First-principles data

PBEsol gives In7Sn2 in P-31m ((11-20) in-plane biaxial strain of +1.6%, no out-of-plane cell relaxation) a strain-induced change in total energy of 3.988 meV atom⁻¹ and an avg. in-plane stress (+ = tension) of 1.559 GPa. r2SCAN+rVV10 predicts that Na2LaScSeS3 in Pm (+2% biaxial strain in the (010) plane) has a strain-induced change in total energy of 5.461 meV atom⁻¹ and an avg. in-plane stress (+ = tension) of 1.827 GPa. PBEsol+D3 predicts that zinc blende silicon carbide ((110) plane strained biaxially by +1%) has a strain-induced change in total energy of 3.648 meV atom⁻¹ and an avg. in-plane stress (+ = tension) of 5.506 GPa. PBEsol gives HgZn3S2Se2 in Pm (+2% uniaxial strain parallel to [100]) a strain-induced change in total energy of 2.755 meV atom⁻¹ and a uniaxial normal stress (compression negative) of 2.005 GPa. PET-OMat-S (machine-learned potential) gives Li3UO4 in I4/mmm (+3% uniaxial strain along [100]) a strain-induced change in total energy of 4.937 meV atom⁻¹ and a uniaxial normal stress (compression negative) of 4.795 GPa. r²SCAN gives Ba2Lu2O5 in P4/mmm ((001) plane strained biaxially by -1.5%) a strain-induced change in total energy of 5.959 meV atom⁻¹ and an avg. in-plane stress (+ = tension) of -3.728 GPa. PET-OMat-S+D3(BJ) (machine-learned potential) predicts that Sn2PtS4Se2 in C2/m ((100) plane strained biaxially by +1%) has a strain-induced change in total energy of 0.852 meV atom⁻¹ and an avg. in-plane stress (+ = tension) of 0.603 GPa. LDA gives AlIn3P3Sb in Pm (-2.4% uniaxial strain parallel to [100]) a strain-induced change in total energy of 2.628 meV atom⁻¹ and a uniaxial normal stress (compression negative) of -1.336 GPa. PBEsol predicts that w-aluminum nitride (-1% uniaxial strain parallel to [0001]) has a strain-induced change in total energy of 0.993 meV atom⁻¹ and a uniaxial normal stress (compression negative) of -3.009 GPa. r2SCAN+D4+SOC gives HgP2 in Pna21 (-1.5% uniaxial strain along [001]) a strain-induced change in total energy of 1.101 meV atom⁻¹ and a uniaxial normal stress (compression negative) of -1.035 GPa. BEEF-vdW gives SrCO3 (strontium carbonate) in R3m (+1.5% uniaxial strain parallel to [0001]) a strain-induced change in total energy of 0.233 meV atom⁻¹ and a uniaxial normal stress (compression negative) of 0.628 GPa. PBEsol gives thortveitite-type scandium pyrogermanate in C2/m ((100) plane strained biaxially by +1.5%) a strain-induced change in total energy of 3.023 meV atom⁻¹ and an avg. in-plane stress (+ = tension) of 2.579 GPa. r2SCAN+rVV10 gives KAuC2 in P42/mmc ((001) plane strained biaxially by -1.2%) a strain-induced change in total energy of 5.359 meV atom⁻¹ and an avg. in-plane stress (+ = tension) of -3.108 GPa. PET-OMAD-S (machine-learned potential) predicts that NaYRuH6 in F-43m ((111) in-plane biaxial strain of -2.4%, no out-of-plane cell relaxation) has a strain-induced change in total energy of 5.707 meV atom⁻¹ and an avg. in-plane stress (+ = tension) of -4.302 GPa. SevenNet-l3i5 (machine-learned potential) gives RbBrF2 in R-3m (-2.25% biaxial strain in the (0001) plane, other dimensions held) (remark: doubtful: it relaxed to a cell whose proportions differ from the given one's by over 8%) a strain-induced change in total energy of 3.469 meV atom⁻¹ and an avg. in-plane stress (+ = tension) of -0.983 GPa. r²SCAN predicts that pyrite-type SiN2 ((001) in-plane biaxial strain of +2.4%, no out-of-plane cell relaxation) has a strain-induced change in total energy of 22.14 meV atom⁻¹ and an avg. in-plane stress (+ = tension) of 19.00 GPa.